GGA-PBEsol run on BaCa5O6 [C2/m], +3% (001) biaxial strain, out-of-plane dimension fixed (remark: doubtful) finished: hole mass (harmonic mean over directions) = 1.309 m_e